[MN15-L] ZrTiSi4 in No. 2, shear strain of +1.5% between the [100] and [010] directions: theoretical band gap = 0.0 eV
[r2SCAN meta-GGA] InAlPAs in No. 156, uniaxial strain ε = -3% along [1-100]: orientationally averaged effective hole mass (harmonic average) = 0.235 mₑ, E(ε) − E(0) = 7.010 meV per atom, σ (uniaxial, tension positive) = -3.045 GPa